First-principles data

Formula & Space group & Case & Theory & Remark & Result \\
\hline
rearranged form of amorphous Si3N4 with F and NH, after replacing 0.9 N per nm² by 3 F each & - & reaction N(surface) + 3/2 F2(g) → 3 F(surface) + 1/2 N2(g), lateral cell area of 1.16 nm² & rev-vdW-DF2//r2SCAN+rVV10 & not checked against measurements; its edge-sharing tetrahedra may be unusually reactive; one patch of a glass that a learned potential made & cumulative average reaction energy up to this coverage, starting from zero -11.58 eV \\
diamond cubic Si & Fd-3m, no. 227 & potassium in an interstitial position (K_i), defect charge +1, concentration 1e20 cm⁻³, carrier-phonon scattering not included & r2SCAN + T-matrix and Boltzmann transport & this method missed its lab check on dopants that give free carriers & κL reduction at room temperature 47 %; additional thermal resistivity at room temperature 5.3 m K/kW \\
the aqueous equilibrium [Zn(H2O)6]²⁺ + H3SiO4⁻ ⇌ [Zn(H3SiO4)(H2O)5]⁺ + H2O & - & ligand, in any protonation state: silicate & ωB97M-V/C-PCM//B3LYP-D4 with no outer waters & the same calculation in ωB97M-V/SMD missed its lab check & log₁₀ K_bind (25 °C) 15.4 \\
the gas-phase reaction SiH2(OMe2) → SiH2 + Me2O & - & - & a collision-limit estimate on r2SCAN-D4//PBE0-D3(BJ) & not checked against measurements & upper limit of log10 k∞ (k∞ in s⁻¹) at 200 °C 7.1; upper limit of log10 k∞ (k∞ in s⁻¹) at 300 °C 8.8; upper limit of log10 k∞ (k∞ in s⁻¹) at 400 °C 10.0 \\
O vacancy near the interface of SiO2 on Si-strained Si0.75Ge0.25(001) & - & 0.2 Å into the Si0.75Ge0.25 from interface 2, site bonded to 2 Si & r2SCAN & one site in one model; shallow levels aren't counted & stable charge state q for EF anywhere in the Si0.75Ge0.25 band gap 0.00 e \\
Al(CH3)3Cl + ScCl2 → Al(CH3)2Cl + Sc(CH3)Cl2 reaction with all species adsorbed on Al/Sc-terminated Al3Sc(111) & - & - & harmonic transition-state theory on rev-vdW-DF2 & this method missed its lab check on barriers; the saddle is only one stage's, and another may be higher; DFT didn't follow the whole path & log10(k_rev/s⁻¹) at 300 °C, per site at unit coverages 5.7 \\
amorphous InGaZnO4 (a-InGaZnO4) & - & O atom (bonded to 1 In, 1 Ga and 2 Zn at 1.88 to 2.18 Å), non-defective cell, melt-quench realization 3 & r2SCAN with semicore states & such values missed their lab check; a learned potential made the glass & ¹⁷O QCC (C_Q) -3.25 MHz \\
the gas-phase dissociative ionization e⁻ + Sn(O)Me2 → Sn(O)Me⁺ (rearranged) + CH3 + 2 e⁻ & - & - & CCSD(T)//ωB97X-D3(BJ) & not checked against measurements & thermochemical threshold at 0 K 7.77 eV \\
antipolar o-HfO2 (Pbca) with Ti substituted at 37.5% of the cation sites & - & zero stress, one Hf20Ti12O64 special quasirandom structure (SQS) & r2SCAN+rVV10 & not checked against measurements & energy difference from the monoclinic phase, E − E_monoclinic 64.4 meV per formula unit \\
α-Al2O3 & R-3c & Zr on Al's site, charge -1, spin 1, about C3 symmetry, nucleus: O with 3 Al at 1.81 to 1.97 Å and 1 Zr at 2.23 Å, 2.23 Å from the atom with the most spin, mean of 3 alike & PBEsol on HSE06 geometries & - & ¹⁷O Fermi contact term -2.40 MHz; anisotropic ¹⁷O hyperfine coupling constant b (A∥ = a + 2b) -1.04 MHz; nuclear quadrupole coupling constant of ¹⁷O 2.63 MHz; Voronoi spin population of the atom 0.049 electrons \\
Sr-substituted m-phase HfO2 (P21/c) with a Sr cation fraction of 3.12% and a compensating O-vacancy fraction of 1.56% & - & coherent with the (001) plane of the polar phase at +2% biaxial strain, in its own most stable orientation, one SQS supercell (Hf31SrO63) & HSE06 on r2SCAN+rVV10 geometries & not checked against measurements & theoretical energy band gap (counting any defect levels) 5.42 eV \\
the aqueous cleavage of the Si-C bond of Si(OH)3-CH3 (a cluster model of a low-k organosilicate) by H3PO4 & - & 3 further explicit waters, etchant at 1 mol/L, an alternative to the lowest path found, direct path with no adduct & LC-ωPBE-D3(BJ)/SMD//B3LYP-D4 & this method missed its lab check & activation free energy at 25 °C (largest rise from the reactants or any earlier minimum) 184.1 kJ/mol \\
zinc-blende ZnSe & F-43m & Mg on Zn's site, neutral, 1e20 defects/cm³ & r2SCAN + T-matrix and Boltzmann transport & this method missed its lab check & mean defect-induced phonon scattering rate at 0.5 THz 0.012 ns⁻¹; mean defect-induced phonon scattering rate at 1 THz 0.23 ns⁻¹; mean defect-induced phonon scattering rate at 1.5 THz 2.3 ns⁻¹; mean defect-induced phonon scattering rate at 2 THz 9.2 ns⁻¹; mean defect-induced phonon scattering rate at 3 THz 24 ns⁻¹ \\
HfZrO4 & P21 & N on O's site, an ordered alloy, on the 2a site with 2 Zr + 1 Hf + 1 O neighbours at a mean 2.21 Å & HSE06 & a charge may not be stable; the host's gap may be too narrow; not checked against measurements & (3+/2+) level relative to the valence band maximum 1.71 eV; (3+/2+) level's depth below the conduction band minimum 4.03 eV; (2+/+) level relative to the valence band maximum 1.75 eV; (2+/+) level's depth below the conduction band minimum 3.99 eV; (+/0) level relative to the valence band maximum 1.92 eV; (+/0) level's depth below the conduction band minimum 3.83 eV \\
wurtzite AlN with 16.7% Lu on the cation sublattice & - & (0001) epitaxial film, +1% biaxial strain, alloy modeled by one Al40Lu8N48 SQS & PBEsol & not checked against measurements & low-frequency dielectric constant for E ⊥ c, clamped cell 9.26; static dielectric constant along c at fixed strain 11.85 \\
amorphous Al2O3 film on bixbyite-phase In2O3(001) & - & In atom (bonded to 5 O at 2.06 to 2.38 Å; 2.5 Å from the defect's centre; 0.9 Å into the bixbyite In2O3 from the interface) at an O vacancy (charge +2; 1.2 Å into the amorphous Al2O3 from the interface) in a stack & r2SCAN ΔSCF on HSE06 geometries & atoms' shifts narrowly missed their lab check; one small model of the interface & core-level In 3d binding-energy shift (relative to the mean line inside the bixbyite In2O3 without the defect) 1.14 eV \\
Si36O75H6 model of amorphous SiO2 with a 1:6 OH-to-Si ratio & - & one triplet O2 molecule, at the bottleneck of one simulation cell, in a ring of 10 Si and 10 O, centered 2.28 Å from the nearest atom of the unperturbed glass, shortest O–O contact 2.58 Å & PBE0-D3(BJ) on r2SCAN+rVV10 geometries & not checked against measurements; the glass is a bond-switching model; the search can miss sites where the gas takes an electron or reacts & energy barrier for permeation from the gas phase to the highest saddle point on the most favourable path through the glass 0.36 eV; migration barrier from the lowest-energy site to the highest saddle point on the most favorable path through the glass 0.55 eV \\
α-cristobalite SiO2(101) surface with 4.9 single silanol groups per nm² & - & C atom (in C9H17HfN2O3; bonded to H and 2 C; C-C 1.34 to 1.49 Å) of the adsorbed product of the step O-Hf(C5H5)(NMe2)2* + O3 → O-Hf(NMe2)2(C5H5O3)* (earlier: HfCp(NMe2)3 binds at O-H and loses NMe2 as HNMe2), coverage = 0.61/nm2 & r2SCAN ΔSCF on r2SCAN+rVV10 geometries & its lab check passed, but had no case like this; the product may have lower forms & C 1s XPS binding energy referred to the vacuum level of the surface before adsorption and calibrated to a single measured peak 289.29 eV \\
a shorted capacitor of polar (Pca21) Hf0.5Zr0.5O2 (001) between Mo(110) electrodes & - & 8 cation planes thick, ordered alloy, bcc Mo strained to fit the film, abrupt single-domain model, polarization counted from cubic fluorite, with 1/2 O added for each outermost cation at its top interface & TASK on r2SCAN+rVV10 geometries & not checked against measurements & difference in average electron barrier height of the two interfaces (polarization up minus down) 0.14 eV \\
gas-phase reaction GeH3Ph → GeH2 + C6H6 & - & - & CCSD(T)//PBE0-D3(BJ) & not checked against measurements & enthalpy of reaction at 298 K 136.5 kJ/mol \\
N(CH3)3 adsorbed on Rh(111) & - & - & detailed balance with unit sticking on optB88-vdW//rev-vdW-DF2 & the same calculation in rev-vdW-DF2 missed its lab check on binding energies & log10 of the desorption rate constant in s⁻¹ at 200 °C 2.8; log10 of the desorption rate constant in s⁻¹ at 300 °C 5.3; log10 of the desorption rate constant in s⁻¹ at 400 °C 6.9 \\
amorphous In-Ga-Zn oxide (In:Ga:Zn = 5:1:3) & - & O atom (bonded to 2 In and 2 Zn; 2.88 Å from the defect) at an O vacancy holding one H (charge -1; as H on metal; the missing O was bonded to 1 Ga and 2 Zn; nearest metals In at 1.6 Å, In at 1.8 Å, Zn at 1.9 Å, Zn at 3.5 Å and In at 3.6 Å) & r2SCAN & not checked against measurements; a learned potential made the glass; it may ionize in a larger cell; metals trap two of the electrons, and in HSE06 such forms are almost never as stable as charge +1; without the cell's charged background, about 0.2 eV higher per unit of positive charge; with the core hole its sign may differ & initial-state O 1s binding energy relative to the average for oxygen in the defect-free film 0.30 eV; O 1s binding energy shift in the initial-state approximation, relative to the same atom without the defect 0.05 eV \\
an adlayer of cod on Cu(111) & - & 0.9 nm² cell, cod: 1,5-cyclooctadiene & r2SCAN+rVV10//rev-vdW-DF2 & not checked against measurements; at best metastable in rev-vdW-DF2 & mean adsorption energy per adsorbate at 3.3 per nm² (negative values mean binding) -0.77 eV \\
supported Co_5 cluster on bare TaC(100) & - & lowest-energy 3D or upright configuration & r2SCAN+rVV10 & - & minimum Co-Co interatomic distance in the cluster 2.33 angstrom; d_min(C_surf) 1.88 angstrom; sum of the Bader charges of the cluster atoms 0.01 e; cluster-projected net spin moment, Hirshfeld scheme 10.0 μB; adhesion energy relative to the free cluster frozen in its supported geometry (positive = bound) 10.06 eV \\